Compound, Space group, Case, Theory, Remark, "Distance from the Mn atom to its nearest neighbour, Se (charge -1) [Å]", Displacement of the Mn atom from the lattice site (charge -1) [Å]
rhombohedral Bi2Se3, "R-3m, #166", manganese at the bismuth position, DD-RSH-CAM, this charge state isn't settled, 2.74, 0.13